First-principles data

Within PBEsol on HSE06 geometries, an O vacancy (charge +2; 3.7 Å into the amorphous HfO2 from the interface; nearest its centre are O at 1.3 Å, Hf at 2.0 Å and O at 2.1 Å) in a stack of HfO2 on InGaZnO4 (both amorphous) (remark: atoms' shifts narrowly missed their lab check; one small model of the interface; includes a wider rearrangement of the stack) is found to have an initial-state ΔBE(O 1s) due to the defect (single atom, higher ΔBE of 2 site types 2.4 Å from defect center) of 0.55 eV, a defect-induced Hf 4f core-level binding-energy shift without final-state effects, for an individual atom 2.4 Å from the defect centre of -0.08 eV, a defect-induced Hf 4f core-level binding-energy shift without final-state effects, for an individual atom 2.5 Å from the defect centre of 0.21 eV, a defect-induced O 1s core-level binding-energy shift without final-state effects, for an individual atom 2.8 Å from the defect centre of 0.37 eV, a defect-induced O 1s core-level binding-energy shift without final-state effects, for an individual atom 3.0 Å from the defect centre of 0.07 eV and a mean initial-state O 1s core-level shift (CLS) in binding energy due to the defect for 2 atoms at 3.2 Å from its centre of 0.18 eV.

An O atom (bonded to 3 In and 1 Zn; 3.32 Å from the defect) at an O vacancy (charge 0; the missing O was bonded to 2 In and 2 Zn; nearest metals Zn at 1.5 Å, In at 1.9 Å, In at 2.0 Å, Zn at 2.9 Å and Zn at 3.5 Å) in amorphous In-Ga-Zn-O (In:Ga:Zn = 5:1:3) was studied in r2SCAN meta-GGA (remark: such values missed their lab check; a learned potential made the glass; the structure isn't a minimum in HSE06), where its ¹⁷O NMR quadrupolar coupling parameter C_Q equals -1.37 MHz and its asymmetry parameter η of the electric field gradient tensor equals 0.27.

Within DD-r2SCAN, hafnium-site rhodium in HfZrO4 (Pc) (net spin 1 μB at charge -2 and 0 μB at charge -3, in a metastable form at charge -2) is found to have an ε(−3/−2) − Ev of 4.12 eV and an Ec − ε(−3/−2) of 2.21 eV.

Within RPBE on r2SCAN geometries, substitutional P on the Zr site in amorphous ZrB2 (mean over sites) (remark: not checked against measurements; a learned potential made the glass) is found to have an E_sub with μ_P and μ_Zr set to the bulk elements of 2.92 eV.

Within DFT-LDA, perovskite-type SrZrO3 co-doped on the Sr sublattice with 1 La and 1 Na per 8 formula units (lowest arrangement found, stress-free, space group Pm, pseudocubic axes a ≤ b ≤ c, single domain at 0 K and fixed strain) (remark: the same calculation in r2SCAN+rVV10 missed its lab check; the cell is polar, so this may be a frozen ferroelectric's response) is found to have a mean static relative permittivity of 33.3, a zero-frequency relative permittivity along a of 32.9, a static permittivity εb of 33.2 and a static relative permittivity along the c axis of 33.6.

the As_Ga centre near the interface of HfO2-capped GaAs(110) (1.1 Å into the GaAs from interface 2, the lower (110) face of GaAs against HfO2, at a site bonded to 3 As + 1 O) was studied in TASK (remark: one site in one model; shallow levels aren't counted; includes a wider rearrangement of the stack; the defect moves or rebonds away from this site), where its most stable defect charge state with the Fermi energy at the valence-band maximum of GaAs equals 0.00 e and its stable charge state for the Fermi level at the GaAs conduction band minimum equals -4 e.

an adlayer of acac on Al/Cu-terminated θ-CuAl2(101) (1.88 nm² cell, acac: acetylacetonate) was studied in rev-vdW-DF2 (remark: at best metastable in rev-vdW-DF2; lies above a mixture of thinner and denser layers in rev-vdW-DF2), where its work function at an adsorbate density of 2.7 nm⁻² equals 2.57 eV and its average net Bader charge on each adsorbate at 2.7 nm^-2 equals -1.08 e.

Within DFT (PBEsol), Cu on the W site at the coincidence interface between tetragonal WSi2(110) and N-terminated TiN(111) (one solute atom per 0.71 nm², matched at 4:9 surface cells, rotated by 0.2°, TiN strained by 1.2% and 0.4%) (remark: the same calculation in r2SCAN missed its lab check; an idealized interface, with no sites tried inside the TiN; the fracture surfaces are metastable) is found to have a Rice-Wang change in work of separation per solute atom, solute on the WSi2 fracture surface (negative if embrittling) of -1.88 eV.

Within PBEsol on HSE06 geometries, a pair made of aluminum-site carbon and aluminum-site calcium in alpha-Al2O3 (charge -3, spin 1/2, about C1 symmetry, nucleus: C with 2 O at 1.41 to 1.46 Å, 1 Al at 2.04 Å and 1 Ca at 2.75 Å, part of the defect and with the most spin) is found to have an isotropic ¹³C hyperfine coupling constant of 261 MHz, an axial component b of the carbon-13 hyperfine tensor (A∥ = a + 2b) of 77.8 MHz and a Voronoi spin population of the atom of 0.694 electrons.

Within one-shot HSE06 on r2SCAN+rVV10 orbitals and geometries, a t-HfO2 (001) slab in vacuum (P42/nmc, 2 cation layers) (indexed on a 3.6 × 3.6 × 5.2 Å cell, with 2 H2O taken up on each face per 25 Å² cell) (remark: the same calculation in r2SCAN+rVV10 missed its lab check; it may have no barrier to the lower form; only metastable) is found to have a surface formation energy (mean of both faces, relative to the crystal and free H2O at 0 K) of 0.15 J m-2.

the bond scission of adsorbed CHCCHCHCHCC that gives CCCHCHCHCC* and H* on rhodium (100) was studied in r2SCAN+rVV10//rev-vdW-DF2 (remark: not checked against measurements), where its ΔE_rxn (species adsorbed separately) equals 0.18 eV.

An O atom (bonded to 1 In and 2 Ga; 2.47 Å from the defect) at interstitial H (charge -1; as a hydroxyl; nearest metals Ga at 2.4 Å, In at 2.5 Å, In at 2.6 Å, Ga at 3.1 Å and In at 3.2 Å) in amorphous In-Ga oxide (In:Ga = 1:1) was studied in r2SCAN meta-GGA (remark: not checked against measurements; a learned potential made the glass; metals trap two of the electrons, and in HSE06 such forms are almost never as stable as charge +1; includes a lasting rearrangement of the glass; without the cell's charged background, about 0.2 eV higher per unit of positive charge; with the core hole its sign may differ), where its O 1s BE shift (initial state only) vs. mean O BE of the defect-free film equals 0.12 eV and its change in the atom's initial-state O 1s binding energy on introducing the defect equals -0.23 eV.

Within harmonic transition-state theory on rev-vdW-DF2, the rearrangement of adsorbed Ta(CH3O)4(NH2) to adsorbed Ta(CH3OH)(CH3O)3(NH) on the N-terminated (10-11) surface of ε-TaN (remark: this method missed its lab check on barriers) is found to have a decadic logarithm of the backward rate coefficient in s⁻¹ at 300 °C of 6.6.

Within LAK ΔSCF on r2SCAN geometries, an O atom (neighbours Ga at 1.82 Å (which has 4 O), Ga at 1.88 Å (4 O), Zn at 1.99 Å (4 O)) in amorphous Ga-Zn mixed oxide with a molar Ga-to-Zn ratio of 5:1 (defect-free, quenched sample 3) (remark: not checked against measurements; a learned potential made the glass) is found to have an O 1s BE shift vs. mean O BE of the defect-free film of 0.52 eV.

Within HSE06 on r2SCAN+rVV10 geometries, 2H-phase MoSe2 (P63/mmc) with 2.08% S-for-Se substitution (dopant concentration 6.7×10²⁰ cm⁻³) (bulk layered crystal, periodic array of neutral dopants, at the undoped r2SCAN+rVV10 lattice, no spin-orbit coupling) (remark: not checked against measurements) is found to have a root-mean-square matrix element for electron scattering by dopants, multiplied by the cell volume, at wavevector transfer 0.63 Å⁻¹ and 0.01 eV from the band edge of 2 eV Å³.

the aqueous conversion of [Mg(C2H4NO2)(OH)(H2O)3] (octahedral, singlet, ligand bound by 1 amine N and 1 carboxyl O) to [Mg(C2H4NO2)(OH)(H2O)2] (trigonal bipyramidal, singlet, ligand bound by 1 amine N and 1 carboxyl O) (balanced by liquid water; ligand, in any protonation state: glycinate) was studied in PBE0-D3(BJ)/SMD//B3LYP-D4 with no outer waters (remark: not checked against measurements), where its standard Gibbs energy change (ΔG°, 25 °C) equals -3.2 kJ mol⁻¹.

An N atom (in C9H17N2Zr; bonded to 2 C and Zr; one of 2 alike) of the adsorbed product of the step Ge-H* + ZrCp(NMe2)3 → Ge-Zr(C5H5)(NMe2)2* + HNMe2 on H/Ge(100)-(2×1) (1 ML, one H per dimer atom) (coverage 0.78 per nm²) was studied in HSE06 ΔSCF on r2SCAN+rVV10 geometries (remark: its lab check passed, but had no case like this; the product may have lower forms), where its EB(N 1s) (adsorbate-free surface E_vac = 0, calibrated to one experimental line) equals 402.68 eV.

Within HSE06 hybrid DFT, nitrogen vacancy near the SiO2/GaN(1-100) interface (4.4 Å into the GaN from interface 1, at a site bonded to 4 Ga) (remark: one site in one model; this method missed its lab check) is found to have a trap energy ET − EV for the +1/0 transition, with respect to the a-SiO2 valence band of 3.84 eV, a trap level (+1/0) below EC of a-SiO2 of 3.64 eV, an ε(0/-1) − E_VBM, GaN of 3.09 eV, a distance below the GaN CBM of the Fermi level at which charge states 0 and -1 have equal formation energy of 0.12 eV, a trap energy ET − EV for the 0/-1 transition, with respect to the a-SiO2 valence band of 3.98 eV and a trap level (0/-1) below EC of a-SiO2 of 3.49 eV.

Within r2SCAN+rVV10 + transition-state theory with a kT/h prefactor, an O vacancy close to the interface of polar 4H-SiC surfaces with nitrided SiO2 (5.6 Å into the amorphous SiO2 from interface 1, the Si face, (0001), of 4H-SiC against nitrided SiO2, total charge 0, reaction: Si-Si + HF → Si-F + H-Si) (remark: one path at one site in one model; may include a change elsewhere in the stack; more than one step, with one saddle converged; not checked against measurements) is found to have a log10 kr (s⁻¹, ZPE-corrected, T = 125 °C) of -37.4 and a log10 kr (s⁻¹, ZPE-corrected, T = 400 °C) of -16.6.

Within r2SCAN meta-GGA, a Si vacancy near the Si2N2O/Si(001) interface (3.5 Å into the Si from interface 1) (remark: one site in one model; shallow levels aren't counted; a nearby site is lower; a lower state of another sort isn't counted; a broken-symmetry spin state) is found to have an equilibrium charge state at EF = E_VBM of Si of 0.00 e and an equilibrium charge state at EF = EC in Si of -1 e.

Within r2SCAN+rVV10 with HSE06 band edges, interstitial N in stibnite Sb2S3 (Pnma) (remark: a lower state may be missing) is found to have an ε(0/+3) − Ev of 0.56 eV, an Ec − ε(0/+3) of 1.27 eV, an ε(−1/0) − Ev of 0.57 eV, an Ec − ε(−1/0) of 1.26 eV, an ε(−3/−1) − Ev of 1.31 eV and an Ec − ε(−3/−1) of 0.51 eV.

Within DD-r2SCAN, Pd on Ga's site in zinc-blende GaAs (F-43m) (net spin 2 μB at charge -1 and 1 μB at charge -2) (remark: the spin is unsure) is found to have a mass-weighted structural difference ΔQ = (Σ mi ΔR_i²)^½ between charge states -1 and -2 of 2.85 amu^½ Å and a largest atomic displacement between the -1 and -2 charge states of 0.10 Å.

The reaction I* + H* → HI(g) (recombinative desorption) at two bonded surface atoms (Si-I and Ge-H) on otherwise H-covered Si(110) (1.25 nm² cell) was studied in RPBE//r2SCAN+rVV10 (remark: not checked against measurements), where its reaction energy ΔE with the products at infinite separation equals 1.90 eV, its E_adsorbed products − E_reactants, before desorption equals 1.89 eV and its E_des of the gas-phase product equals 0.01 eV.

Within r2SCAN meta-GGA, scandium diffusion via vacancies in Ru (P63/mmc) (on Ru's site, paired with a vacancy of Ru) (remark: this method missed its lab check on differences between solutes) is found to have a Q with thermal equilibrium vacancies of 4.70 eV and an extrinsic diffusion activation energy (fixed vacancy concentration) of 1.88 eV.